Simulation summary

thermal RuSi ALD with RuH2(PF3)4 in the first half-cycle and Si2H6 in the second on the Ru/Si-terminated RuSi(110) substrate (CsCl structure type), doses: 10 Pa for 2 s then 100 Pa for 10 s, with 5 s purges / a mean-field microkinetic model on optB88-vdW//rev-vdW-DF2 (worse than guessing on published processes) (remark: this model missed its lab check; growth from the precursor alone may be false; self-limited growth, off the film's composition; growth that counts as self-limited may still rise with the dose) / net number of Ru atoms deposited per unit area per cycle at 300 °C: 5.0 atoms/nm² / net number of Si atoms deposited per unit area per cycle at 300 °C: 7.5 atoms/nm²